Simulation summary

Ni₂CuSi (No. 225); DFT-r2SCAN; elastic constant (C11): 223 GPa; elastic constant (C12): 216 GPa; elastic constant (C44): 114 GPa